Computed values

* BiInSb<sub>6</sub>Te<sub>12</sub> (P1), neutral vacancy on the Te sublattice (V<sub>Te</sub>) (site 1 of 12), 40-atom simulation cell: PBEsol+D3(BJ) calculated E<sub>gap</sub> (HOMO-LUMO) 0.131 eV
* Pt<sub>4</sub>NiAg (P4/mmm): PBEsol isotropic aggregate V<sub>S</sub> 2.072 km s⁻¹, θ<sub>D</sub> from elastic constants 284.4 K
* NaCrSe<sub>2</sub> (R3m): r2SCAN+rVV10 m<sub>h</sub>* (harmonic average over directions) 1.167 mₑ, maximum local spin moment 3.086 Bohr magnetons; vs expt.: NaCrSe2 (R-3m): ordered moment = 2.3 μB (for Cr, neutron diffraction)
* In<sub>5</sub>AlAs<sub>3</sub>Sb<sub>3</sub> (Pm), Cd dopant on an In site (Cd<sub>In</sub>) (site 4 of 5), on 1 of 10 sublattice sites: PET-MAD-S 1.6 (machine-learned potential) substitution energy E<sub>sub</sub> 0.58 eV